DFT (r2SCAN) predicts that the (120) surface of TiFeSi<sub>2</sub> (Pbam) has an E<sub>surf</sub> of 2.1 J/m².
DFT-PBEsol gives CaPd2Ga2 (I4/mmm) a cell volume per atom of 18 A^3/atom.
DFT (r2SCAN) gives Co<sub>5</sub>GeB<sub>2</sub> (I4/mcm) a formation energy per atom of -0.1 eV atom⁻¹.
DFT (r2SCAN) gives the (10-3) surface of SnSi<sub>9</sub> (P2<sub>1</sub>) an E<sub>surf</sub> of 1.2 J/m².